First-principles data

Q: What does HSE06-D3(BJ)//r2SCAN+rVV10 give for the reaction Ni(OCH3)2* → Ni vacancy + Ni(OCH3)2(g) at a top Ni atom (originally bonded to 5 Cl) on NiCl2(10-14) (simulation cell with a 1.44 nm² cross-section parallel to the surface) (remark: not checked against measurements)?
A: The ΔE_des of the etch product is 3.82 eV.

Task: estimate the RPBE//r2SCAN+rVV10 result for the reaction In(py)* + 3 F* → In vacancy + InF3(py)(g) (py = pyridine) at a top In atom (originally bonded to 6 F) on InF3(01-12) (simulation cell with a 1.17 nm² cross-section parallel to the surface) (remark: not checked against measurements).
Answer: ΔE_des of the etch product 2.46 eV

Q: What does HSE06-D3(BJ)//r2SCAN+rVV10 give for the reaction Al(Me2amd)* + 2 F* → Al vacancy + AlF2(Me2amd)(g) (Me2amd = N,N'-dimethylacetamidinate) at a top Al atom (originally bonded to 2 O and 2 F) on amorphous Al2O3 (7.2 F nm⁻²) (simulation cell with a 1.11 nm² cross-section parallel to the surface) (remark: not checked against measurements; one patch of a glass that a learned potential made; the surface is metastable, as it has a lower form)?
A: The ΔE_des of the etch product is 3.14 eV.

Q: What does RPBE//r2SCAN+rVV10 give for the reaction Hf(CH3)2* + 2 F* → Hf vacancy + HfF2(CH3)2(g) at a top Hf atom (originally bonded to 6 F) on glassy HfOF2 (simulation cell with a 1.39 nm² cross-section parallel to the surface) (remark: not checked against measurements; one site of one small amorphous model)?
A: The ΔE_des of the etch product is -0.46 eV.

Task: estimate the r2SCAN+rVV10 result for the reaction HfBr4* → Hf vacancy + HfBr4(g) at a top Hf atom (originally bonded to 5 F and 1 O) on amorphous HfO2 with 6.7 F per nm² (1.19 nm² cell) (remark: not checked against measurements; a state may be metastable; one patch of a glass that a learned potential made; the surface is metastable, as it has a lower form).
Answer: ΔE_des of the etch product 4.10 eV

Q: What does ωB97M-V//r2SCAN+rVV10 give for the reaction Zn(HCOO)2* → Zn vacancy + Zn(HCOO)2(g) at a top Zn atom (originally bonded to 4 F and 1 O) on fluorine-passivated wurtzite ZnO(10-10) with 11.9 fluorine atoms per nm² (simulation cell with a 1.34 nm² cross-section parallel to the surface) (remark: not checked against measurements; the surface is metastable, as it has a lower form)?
A: The ΔE_des of the etch product is 3.01 eV.

Task: estimate the HSE06-D3(BJ)//r2SCAN+rVV10 result for the reaction Zr(PMe3)* + 4 F* → Zr vacancy + ZrF4(PMe3)(g) at a top Zr atom (originally bonded to already come out onto the surface, 6.4 Å from its site, and has 6 F) on ZrO2(-111) (monoclinic, fluorinated surface, 18.0 F/nm²) (restructured surface, 1.33 nm² supercell) (remark: not checked against measurements; a state may be metastable; the surface has many rebuilt forms, and lower ones may exist; the surface is metastable, as it has a lower form).
Answer: ΔE_des of the etch product 2.91 eV

Task: estimate the HSE06-D3(BJ)//r2SCAN+rVV10 result for the reaction Zr(NH3)* + 4 F* → Zr vacancy + ZrF4(NH3)(g) at a top Zr atom (originally bonded to 6 F) on β-ZrF4 (100) facet (simulation cell with a 1.54 nm² cross-section parallel to the surface) (remark: not checked against measurements).
Answer: ΔE_des of the etch product 3.62 eV